We ran r2SCAN on a learned potential's geometries on one nitrogen atom introduced into the amorphous Ir45Ta55 structure (results from individual cells averaged) (remark: a learned potential made the glass) and found that its average hop length on the easiest percolating route is 1.4 Å.